Within r2SCAN+rVV10, Rb2TlGaBr4 (#10) is found to have an electric field gradient V_zz at Tl of 2.21 ×10²¹ V/m², a quadrupole asymmetry parameter for thallium of 0.57, an electric field gradient V_zz at Ga of 0.31 ×10²¹ V/m², a quadrupole asymmetry parameter for gallium of 0.10, a magnitude of C_Q(Ga) of 1.30 MHz and a Ga NQR frequency ν_NQR (highest line) of 0.650 MHz. YPdSn (#62) was studied in DFT (r2SCAN) (remark: metallic, and in good metals electrons carry most of the heat), where its bulk modulus divided by modulus of rigidity equals 2.36, its longitudinal speed of sound equals 4.46 km/s, its S-wave velocity V_S equals 2.32 km/s, its mean sound velocity v_m equals 2.60 km/s, its Debye temperature θ_D equals 276 K and its κ_L,min equals 0.64 W/(m K). Gd4FeO4Se4 (#12) was studied in DFT (r2SCAN), where its per-atom electron population of the occupied Gd(5d) states equals 1.3, its mean energy of the filled gadolinium 5d states measured from the Fermi level equals -3.50 eV, its per-atom electron population of the occupied Gd(4f) states equals 7.1, its mean energy of the filled gadolinium 4f states measured from the Fermi level equals -4.17 eV, its per-atom electron population of the occupied Fe(3d) states equals 6.0 and its mean energy of the filled iron 3d states measured from the Fermi level equals -4.54 eV. Ti8Sb (#139) was studied in DFT (r2SCAN), where its hyperbolic spectral bandwidth Δ(ħω) equals 0.00 eV and its average imaginary part of the interband relative permittivity (800–2500 nm) equals 47. LuBi3O4Cl4 (Amm2) was studied in r2SCAN+rVV10, where its electric field gradient V_zz at Lu equals 16.2 ×10²¹ V/m², its quadrupole asymmetry parameter for lutetium equals 0.07, its magnitude of C_Q(Lu) equals 1365 MHz and its Lu NQR frequency ν_NQR (highest line) equals 292 MHz. Within r2SCAN+rVV10, Y2MoTe3O12 (#62) is found to have a bulk modulus divided by modulus of rigidity of 1.53, a longitudinal speed of sound of 4.69 km/s, a S-wave velocity V_S of 2.77 km/s, a mean sound velocity v_m of 3.07 km/s, a Debye temperature θ_D of 381 K and a κ_L,min of 0.99 W/(m K). Rh3Zn7 (#12) was studied in DFT (r2SCAN), where its L* equals 75, its CIELAB red-green coordinate a* equals 1, its CIELAB b* equals 8 and its CIELAB chroma C* equals 8. Within r2SCAN+rVV10, Sr2HfSe4 (#55) is found to have a per-atom electron population of the occupied Hf(5d) states of 2.5, a per-atom electron population of the occupied Se(4p) states of 5.0 and an occupied Se 4p band center relative to the valence band maximum of -2.10 eV.